Computed values

Compound  Space group  Case  Method  Result
TaTiVC3  I4mm  under biaxial strain of -1.6% in the (001) plane  r²SCAN  electronic DOS in a window of about ±0.2 eV centered on the Fermi energy 0.415 states/eV per atom
ScMn2Sb2  P-3m1  -  GGA-PBEsol  electronic DOS in a window of about ±0.2 eV centered on the Fermi energy 0.786 states/eV per atom; maximum spin magnetic moment on a single atom 3.375 μ_B